DFT results

We ran PBEsol on BaCaZrTiO6 (F-43m) and found that its formation energy is -3.27 eV/atom.
We ran r2SCAN on calcium manganese selenide (CaMn₂Se₃) (P3̄m1, No. 164) (remark: not the ground state) and found that its formation energy is -1.34 eV/atom.
When niobium carbide (Nb₃C₂) (P6₃/mmc, No. 194) is calculated with PBEsol, the formation energy is -0.42 eV/atom.
When the Sc-Ni-Zn compound ScNi₄Zn₈ (I4/mmm, No. 139) is calculated with PBE, the formation energy is -0.28 eV/atom.
When WHfS₂Se₂ (P3m1, No. 156) is calculated with PET-MAD-S 1.6 (machine-learned potential) (remark: doubtful: it includes the strain energy of another functional's geometry), the formation energy is -1.01 eV/atom.
We ran SCAN on the Sr-Pd-Cd compound Sr₂Pd₅Cd₅ (P6̄m2, No. 187) (remark: doubtful: it includes the strain energy of another functional's geometry) and found that its formation energy is -0.44 eV/atom.
We ran AM05 on defect chalcopyrite HgAl₂S₄ (remark: doubtful: it includes the strain energy of another functional's geometry) and found that its formation energy is -0.76 eV/atom.
We ran PBEsol on the Fe-Mn-Ni compound Fe₂MnNi (P4/mmm, No. 123) (remark: doubtful) and found that its formation energy is -0.03 eV/atom.